First-principles data

Crystal	Case	Functional	Remark	Absolute IR intensity A per cell (E-field perpendicular to the surface) [km/mol]
hydroxylated (1̄11) surface of monoclinic HfO₂ with 2.3 terminal OH/nm² and 2.3 bridging OH/nm²	band of the torsion of OH bonded to Hf (mixed with the motion of the slab's own bonds; one mode per cell) at the reacting site before the step O-H* + WF6 → O-WF5* + HF, 1.3 nm² per periodic cell	PBEsol	not checked against measurements; less sure, as it couples to atoms that were held	29